First-principles data

Crystal  Space group  Case  experiment  Theory  Remark  Result
TlV2O5  P21/c  -  -  r2SCAN+U  -  bulk modulus 21 GPa
rutile-type magnesium hydride  -  -  density 1.45 g/cm³ (tetragonal, 298 K)  HSE06 hybrid DFT  -  theoretical least direct gap 5.78 eV; density 1.45 g/cm³; energy above competing phases -219 meV/atom
Cs2SnSb2  Ibam  -  -  HSE06 hybrid DFT  -  theoretical band gap 1.23 eV
Cu3Al13O26H10  R-3m  -  -  r2SCAN meta-GGA  -  volume 8.2 Å³/atom
Rb2Te2  P63/mmc  -  -  r2SCAN+rVV10  -  density 3.91 g/cm³; energy above competing phases 31 meV/atom; cohesive energy 2.67 eV/atom
ordered Ge0.125Si0.875O2  Cmmm  temperature: 300  -  r2SCAN meta-GGA  -  lattice thermal conductivity along c at 300 K by the Boltzmann equation in r2SCAN 77.00 W/(m K)
BiCu2TaO6  Pbca  temperature: 300  -  Boltzmann equation in PET-OMat, on a structure that the potential relaxed and DFT didn't  -  mean lattice thermal conductivity at 300 K by the Boltzmann equation in a learned potential 1.40 W/(m K); lattice thermal conductivity in its best direction at 300 K by the Boltzmann equation in a learned potential 1.67 W/(m K); lattice thermal conductivity in its worst direction at 300 K by the Boltzmann equation in a learned potential 1.20 W/(m K); ratio of the best direction's lattice thermal conductivity to the worst's at 300 K by the Boltzmann equation in a learned potential 1.40; mean lattice thermal conductivity with one isotope of each element at 300 K by the Boltzmann equation in a learned potential 1.40 W/(m K); mean width of the phonons, as a share of their frequency, at 300 K by the Boltzmann equation in a learned potential 2.97 %
LaAgTi2O6  R32  -  -  HSE06 hybrid DFT  -  theoretical least direct gap 3.03 eV
Sr4SiAs4  P-43n  (211) slab  -  r2SCAN+rVV10  may be polar  surface energy 1.06 J/m2
BaLa4Si3O13  P-3  (0001) slab  -  r2SCAN meta-GGA  -  surface energy 0.71 J/m2
Ag2CuO4  P21/c  -  -  HSE06 hybrid DFT  -  volume 12.1 Å³/atom
PbC2N2H7I2Br  P1  -  -  optB86b-vdW  -  volume 17.2 Å³/atom
CaVO3  P-1  -  CaVO3 (perovskite type, Pnma): density 4.291 g/cm³ (X-ray cell volume)  r2SCAN+U  -  density 3.88 g/cm³; energy above competing phases 69 meV/atom
ordered GeTe0.75S0.25  R3m  -  -  r2SCAN+rVV10  -  volume 26.0 Å³/atom
Be6GeO8  P-42m  -  -  HSE06 hybrid DFT  -  theoretical least direct gap 6.87 eV; theoretical band gap with spin-orbit coupling 6.87 eV
BeS  P63mc  -  -  HSE06 hybrid DFT  -  theoretical least direct gap 5.74 eV
NiSiO3  R-3  temperature: 300  -  r2SCAN+U  -  share of the heat-carrying phonons' scattering that is by four-phonon collisions at 300 K by the Boltzmann equation in r2SCAN+U 3.0 %; free path beyond which half of the heat is carried at 300 K by the Boltzmann equation in r2SCAN+U 72.1 nm
La7Mo7O30  R-3  temperature: 300  -  r2SCAN+U  without scattering by spins  lattice thermal conductivity in its best direction at 300 K by the Boltzmann equation in r2SCAN+U 2.54 W/(m K); mean lattice thermal conductivity with one isotope of each element at 300 K by the Boltzmann equation in r2SCAN+U 2.21 W/(m K); lattice thermal conductivity along a at 300 K by the Boltzmann equation in r2SCAN+U 2.04 W/(m K); lattice thermal conductivity along b at 300 K by the Boltzmann equation in r2SCAN+U 2.04 W/(m K); lattice thermal conductivity along c at 300 K by the Boltzmann equation in r2SCAN+U 2.54 W/(m K)
La6PoO12  R-3  -  -  HSE06 hybrid DFT  -  theoretical band gap 2.66 eV
Li2EuHfF8  I-4  (101) surface  -  r2SCAN meta-GGA  may be polar  surface energy 0.55 J/m2
Li6Os8Rh7  P-3m1  -  -  DFT (PBEsol)  -  volume 13.6 Å³/atom
Sc3O2S2  C2/m  -  -  r2SCAN meta-GGA  -  magnetic moment 0.00 μB/atom
K5Li2Sr2Te3  P-3m1  -  -  DFT (PBEsol)  -  density 2.28 g/cm³; energy above competing phases 53 meV/atom; states at Fermi level 0.45 per eV per atom
NbRhGe  F-43m  temperature: 300, grain: 20  -  Boltzmann equation in PET-MAD, on a structure that the potential relaxed and DFT didn't  -  share of the lattice thermal conductivity that is tunnelling between modes at 300 K by the Boltzmann equation in a learned potential 0.32 %; share of the heat-carrying phonons' scattering that is by four-phonon collisions at 300 K by the Boltzmann equation in a learned potential 5.0 %; free path beyond which half of the heat is carried at 300 K by the Boltzmann equation in a learned potential 68.7 nm; lattice thermal conductivity along a at 300 K by the Boltzmann equation in a learned potential 31.92 W/(m K); lattice thermal conductivity along b at 300 K by the Boltzmann equation in a learned potential 31.92 W/(m K); lattice thermal conductivity along c at 300 K by the Boltzmann equation in a learned potential 31.92 W/(m K)